{"formula": "Tm₂GaAs₂", "sg": "P4/nmm, #129", "xc": "DFT-r2SCAN", "volume [Å³ per atom]": 22.2}